Simulation summary

rev-vdW-DF2 gives an ordered monolayer of the alcohol C12H26O (R-OH → RO* + H*, R = dodecyl, H* on a surface anion) on pristine α-Al2O3(1-102) (areal density 4.11 nm⁻², 1-molecule supercell) a number of gauche bonds in the tails of 0 per cell, a mean number of bonds to the surface of 1 per molecule and a bond length from the molecule's O to the surface's Al of 1.83 Å.